crystal; symmetry; system; measured; theory; result
MgGeN2; R3m; -; -; LDA; "elastic constant C33 319.3 GPa; elastic constant C44 55.30 GPa"
Zn2HgSeTe2; I-4m2; -; -; PBEsol; "elastic constant C33 66.80 GPa; elastic constant C44 27.82 GPa; Poisson's ratio (Voigt–Reuss–Hill average) 0.324; longitudinal sound speed in the polycrystalline material 3.460 km s⁻¹; isotropic aggregate VS 1.767 km s⁻¹; θD^el 194.0 K"
2H-SiC; P63mc; started as wurtzite; "SiC (6H, P63mc): Knoop hardness = 2460 kgf/mm², or 24.12 GPa; SiC (phase not stated): Poisson's ratio = 0.19 (bulk value), longitudinal speed of sound = 11.99 km/s (ceramic, armour-grade tile, density 3.152 g/cm3, ultrasonic), transverse speed of sound = 7220 m/s, or 7.22 km/s (ceramic, sintered, high density plate, ultrasound)"; LDA; "elastic constant C33 561.5 GPa; elastic constant C44 154.0 GPa; Poisson's ratio (Voigt–Reuss–Hill average) 0.175; calculated Vickers hardness (empirical relation) 28.65 GPa; longitudinal sound speed in the polycrystalline material 12.16 km s⁻¹; isotropic aggregate VS 7.631 km s⁻¹"
IrPtO4; P-3m1; -; -; PBE+D3(BJ); "elastic constant C33 42.43 GPa; elastic constant C44 14.67 GPa"
KMgSb; P4/nmm; -; -; RPBE; "elastic constant C33 27.83 GPa; elastic constant C44 10.68 GPa; Poisson's ratio (Voigt–Reuss–Hill average) 0.224; longitudinal sound speed in the polycrystalline material 3.529 km s⁻¹; isotropic aggregate VS 2.105 km s⁻¹; θD^el 213.8 K"
AlInN2; P4/mmm; -; -; PBEsol; "elastic constant C33 338.7 GPa; elastic constant C44 174.8 GPa"
InGaP2; P-4m2; on the lattice of InGaAs2; -; LDA; "elastic constant C33 85.15 GPa; elastic constant C44 47.17 GPa; Poisson's ratio (Voigt–Reuss–Hill average) 0.170; longitudinal sound speed in the polycrystalline material 4.837 km s⁻¹; isotropic aggregate VS 3.051 km s⁻¹; θD^el 343.1 K"
β-GaSe; -; -; -; PBE+D3(BJ); "elastic constant C33 38.55 GPa; elastic constant C44 9.27 GPa; Poisson's ratio (Voigt–Reuss–Hill average) 0.250"
BaPd2Bi2; P4/mmm; -; -; PBE; "elastic constant C33 76.39 GPa; elastic constant C44 14.53 GPa; Poisson's ratio (Voigt–Reuss–Hill average) 0.334; longitudinal sound speed in the polycrystalline material 2.852 km s⁻¹; isotropic aggregate VS 1.423 km s⁻¹; θD^el 154.3 K"
LiMgC12; P6/mmm; -; -; r2SCAN; "elastic constant C33 102.3 GPa; elastic constant C44 19.56 GPa; Poisson's ratio (Voigt–Reuss–Hill average) 0.207"
GaAl2As2Bi; P3m1; on the lattice of GaAl2As2Sb; -; LDA; "elastic constant C33 136.6 GPa; elastic constant C44 30.90 GPa; Poisson's ratio (Voigt–Reuss–Hill average) 0.283; longitudinal sound speed in the polycrystalline material 4.600 km s⁻¹; isotropic aggregate VS 2.531 km s⁻¹; θD^el 290.1 K"
SnSi3; P-4m2; -; -; AM05; "elastic constant C33 120.7 GPa; elastic constant C44 56.79 GPa"